zinc-blende SiGe [F-43m, #216], complex of B incorporated on the Si sublattice and a Si-site vacancy, chemically ordered alloy, total spin moment of 1 μ_B in the 0 charge state and 2 μ_B in the -1 charge state by HISS (remark: the spin is unsure; such values missed their lab check) -> vertical emission energy if radiative (electron capture at charge 0) 0.68 eV, vertical photoionization energy (electron release from charge -1) 0.93 eV, vertical emission energy if radiative (hole capture at charge -1) 0.42 eV, vertical photoionization energy (hole release from charge 0) 0.67 eV
the gas-phase ligand exchange MoH2(EtCp)2 + SiH2Cl2 → MoH(EtCp)2Cl + SiH3Cl by r2SCAN-D4//ωB97X-D3(BJ) (remark: not checked against measurements) -> activation enthalpy at 298 K (from separated reactants, singlet path) 114.1 kJ/mol
reaction Co(acac)2* → Co(CH3C(O)CHC(CH2)O)(acac)* + H* on Co/Si-terminated CoSi(100) precovered with 3.8 I per nm², 1.56 nm² cell, acac: acetylacetonate by harmonic transition-state theory on RPBE//rev-vdW-DF2 (remark: the barrier may be too high, as the path starts above the reactants' lowest state; the search may have missed a lower arrangement of the layer; may be too fast, as any rise to the separated fragments isn't counted) -> log10 of the reaction probability per collision from the gas (300 °C, if the layer doesn't block it) -33.1
amorphous HfO2 with 6.7 OH groups/nm², Si atom (in a molecule with no bond to the surface; bonded to N and 3 C; one of 2 alike) of intact adsorbed SiMe3(NHSiMe3), at a coverage of 0.84/nm² by HSE06 ΔSCF on r2SCAN+rVV10 geometries (remark: not checked against measurements; one small patch, and a learned potential made the glass) -> core-level Si 2p3/2 binding-energy shift (relative to Si bonded to N and 3 C in gaseous SiMe3(NHSiMe3)) -0.41 eV
amorphous In-Ga-Zn oxide (In:Ga:Zn = 10:1:1), In atom (bonded to 5 O; 3.03 Å from the defect) at interstitial H (charge +1; as a hydroxyl; nearest metals Zn at 2.5 Å, In at 2.8 Å, In at 2.9 Å, In at 2.9 Å and In at 3.0 Å) by LAK on r2SCAN geometries (remark: such values missed their lab check, which had only other elements; a learned potential made the glass; the sign means little, as η is near 1) -> quadrupole coupling C_Q of ¹¹⁵In -188 MHz
amorphous SiOCN with 11 at.% H (Si40O40N18C10H14 model), reaction Si-O + CH3OH → Si-OCH3 + H-O of one molecule with one Si-O bond, pre-reaction complex at one 1.63 Å bond chosen for a low-energy transition state, attacked Si bonded to 4 O, leaving O bonded to 2 Si, Si–O–Si angle 144° by r2SCAN+rVV10 (remark: the glass is a bond-switching model) -> distance from the attacked Si to the leaving O 1.63 Å, distance from the attacked Si to the molecule's O 4.99 Å, distance from the molecule's O to the transferred H 0.97 Å, distance from the leaving O to the transferred H 5.32 Å
sphalerite zinc telluride, Ge incorporated on the Zn sublattice, minimum-energy configuration at every charge state by DFT-r2SCAN (remark: not checked against measurements) -> transition level above valence band (+1/0) 0.58 eV, pressure coefficient of the transition level's height above the valence band (+1/0) 16 meV/GPa, pressure coefficient of the transition level's depth below the conduction band (+1/0) 85 meV/GPa
rock salt GaN with Sr on 4.17% of the cation sites and Si on 4.17% of the cation sites, stress-free, one quasi-random Ga44Sr2Si2N48 cell by DFT-r2SCAN (remark: not checked against measurements) -> lattice constant a 4.266 Å
Ge(100)(2×1) with 0.5 ML OH and 0.5 ML H paired on each dimer, with OH confined to one side of the row, I atom (bonded to Ge of the surface) of reacted SiH2I2 (split into H3IO2Si (with H2O2 from the slab, with no bond to the surface), H (on Ge) and I (on Ge)), at a coverage of 0.78/nm² by r2SCAN on r2SCAN+rVV10 geometries (remark: other products may be lower) -> Bader charge of I (ground state) -0.39 e, Bader charge of I (with the core hole, counting its charge) 0.16 e, adsorbate's gain of Bader electrons with the core hole (which overstates the charge transfer) 0.41
cubic yttrium sesquioxide [Ia-3, #206], complex of Ge incorporated on the Y sublattice and Si incorporated on the Y sublattice, charge 0, on the Y site with 6 O at 2.25 to 2.33 Å and the Y site with 6 O at 2.28 Å, atom: Si with 4 O at 1.65 to 1.69 Å, part of the defect by DFT-r2SCAN -> Bader charge of Si (ground state) 3.18 e
amorphous Nb2O5 network, one triplet O2 molecule by PBE0-D3(BJ) on r2SCAN+rVV10 geometries (remark: not checked against measurements; a learned potential made the glass; the search can miss sites where the gas takes an electron or reacts; in some cells what the saddle joins is unconfirmed, or the top is approximate, as no saddle converged, or a lower path may be missing) -> barrier to permeation (highest point of the easiest path through the glass, relative to the free gas, median over 5 cells) 1.66 eV
CO/α-Al2O3(1-102), hydroxylated (terminal OH: 4.1 nm⁻², bridging OH: 4.1 nm⁻²), associative (non-dissociative) adsorption at 0.82 nm⁻² by ωB97M-V//r2SCAN+rVV10 (remark: not checked against measurements) -> adsorption energy (negative if bound) -0.72 eV